{"compound": "amorphous 80.2ZnO-19.8In2O3 (mol%)", "method": "r2SCAN", "remark": "a learned potential made the glass", "total dielectric constant (electronic + ionic)": 14.0}
{"compound": "amorphous Ge44Te24S18Se14", "method": "r2SCAN", "remark": "a learned potential made the glass", "total dielectric constant (electronic + ionic)": 19.3}
{"compound": "amorphous Ge43Se40Te17", "method": "r2SCAN", "remark": "a learned potential made the glass", "total dielectric constant (electronic + ionic)": 16.7}
{"compound": "amorphous Ge23Sb12Se65", "method": "r2SCAN", "remark": "a learned potential made the glass", "total dielectric constant (electronic + ionic)": 10.5}
{"compound": "amorphous 59.4SiO2-14.3La2O3-26.3ZrO2 (mol%)", "method": "r2SCAN", "remark": "a learned potential made the glass", "total dielectric constant (electronic + ionic)": 12.4}
{"compound": "amorphous Si59B23La18 oxide", "method": "r2SCAN", "remark": "a learned potential made the glass", "total dielectric constant (electronic + ionic)": 6.55}
{"compound": "amorphous 29In2O3-41.3ZnO-29.7GeO2 (mol%)", "method": "r2SCAN", "remark": "a learned potential made the glass", "total dielectric constant (electronic + ionic)": 12.3}
{"compound": "amorphous 78HfO2-13.4Al2O3-8.5Sc2O3 (mol%)", "method": "r2SCAN", "remark": "a learned potential made the glass", "total dielectric constant (electronic + ionic)": 17.5}
{"compound": "amorphous Ge44As8Se24Te24", "method": "r2SCAN", "remark": "a learned potential made the glass", "total dielectric constant (electronic + ionic)": 22.5}
{"compound": "amorphous 88.7Ta2O5-11.3TiO2 (mol%)", "method": "r2SCAN", "remark": "a learned potential made the glass", "total dielectric constant (electronic + ionic)": 19.5}
{"compound": "amorphous 25.8La2O3-40.3TiO2-34HfO2 (mol%)", "method": "r2SCAN", "remark": "a learned potential made the glass", "total dielectric constant (electronic + ionic)": 22.7}
{"compound": "amorphous 64.3SiO2-9.9Al2O3-18.7ZrO2-7Na2O (mol%)", "method": "r2SCAN", "remark": "a learned potential made the glass", "total dielectric constant (electronic + ionic)": 6.92}
{"compound": "amorphous Ti81Si19 oxide", "method": "r2SCAN", "remark": "a learned potential made the glass", "total dielectric constant (electronic + ionic)": 20.6}
{"compound": "amorphous Sn56Mg24W20 oxide", "method": "r2SCAN", "remark": "a learned potential made the glass", "total dielectric constant (electronic + ionic)": 12.6}
{"compound": "amorphous 65.5HfO2-21.2Al2O3-13.3BaO (mol%)", "method": "r2SCAN", "remark": "a learned potential made the glass", "total dielectric constant (electronic + ionic)": 14.5}
{"compound": "amorphous Si oxynitride with 20% N", "method": "r2SCAN", "remark": "a learned potential made the glass", "total dielectric constant (electronic + ionic)": 4.72}
{"compound": "amorphous Ge34As26Te40", "method": "r2SCAN", "remark": "a learned potential made the glass", "total dielectric constant (electronic + ionic)": 23.8}
{"compound": "amorphous 61.3SnO2-22.7Al2O3-16ZnO (mol%)", "method": "r2SCAN", "remark": "a learned potential made the glass", "total dielectric constant (electronic + ionic)": 13.0}
{"compound": "amorphous Ge22Si14Te64", "method": "r2SCAN", "remark": "a learned potential made the glass", "total dielectric constant (electronic + ionic)": 19.0}
{"compound": "amorphous 64.4SiO2-24.4MgO-6.7Na2O-4.4P2O5 (mol%)", "method": "r2SCAN", "remark": "a learned potential made the glass", "total dielectric constant (electronic + ionic)": 5.53}
{"compound": "amorphous 22.4In2O3-44.9ZnO-13.6Ga2O3-19SiO2 (mol%)", "method": "r2SCAN", "remark": "a learned potential made the glass", "total dielectric constant (electronic + ionic)": 12.1}
{"compound": "amorphous 77.3SnO2-14.7In2O3-8Ga2O3 (mol%)", "method": "r2SCAN", "remark": "a learned potential made the glass", "total dielectric constant (electronic + ionic)": 14.3}
{"compound": "amorphous 56.2La2O3-43.8SrO (mol%)", "method": "r2SCAN", "remark": "a learned potential made the glass", "total dielectric constant (electronic + ionic)": 20.6}
{"compound": "amorphous Si53C47 (2.670 g/cc)", "method": "r2SCAN", "remark": "a learned potential made the glass", "total dielectric constant (electronic + ionic)": 13.7}
{"compound": "amorphous Ti78Si13Ta9 oxide", "method": "r2SCAN", "remark": "a learned potential made the glass", "total dielectric constant (electronic + ionic)": 23.8}
{"compound": "amorphous Al0.8Mg0.2O1.219N0.121", "method": "r2SCAN", "remark": "a learned potential made the glass", "total dielectric constant (electronic + ionic)": 8.52}
{"compound": "amorphous 92SiO2-8TiO2 (mol%)", "method": "r2SCAN", "remark": "a learned potential made the glass", "total dielectric constant (electronic + ionic)": 4.12}
{"compound": "amorphous Si0.77Sr0.23O0.35N0.947", "method": "r2SCAN", "remark": "a learned potential made the glass", "total dielectric constant (electronic + ionic)": 9.53}
{"compound": "amorphous 24.2Nb2O5-41HfO2-34.8ZrO2 (mol%)", "method": "r2SCAN", "remark": "a learned potential made the glass", "total dielectric constant (electronic + ionic)": 20.9}
{"compound": "amorphous Si59B41 oxynitride with 52% N", "method": "r2SCAN", "remark": "a learned potential made the glass", "total dielectric constant (electronic + ionic)": 5.37}
{"compound": "amorphous Al35Y33Si32 oxide", "method": "r2SCAN", "remark": "a learned potential made the glass", "total dielectric constant (electronic + ionic)": 9.99}
{"compound": "amorphous Y47Si39Zr14 oxynitride with 5% N", "method": "r2SCAN", "remark": "a learned potential made the glass", "total dielectric constant (electronic + ionic)": 12.7}